DFT results

1. Li2 Mg1 S2 Se2 Si1 (C2, No. 5): PBEsol bulk modulus 42 GPa
2. Ga1 Sb3 Sn1 Zn1 (Imm2, No. 44): PET-OMAD-S (machine-learned potential) bulk modulus 45 GPa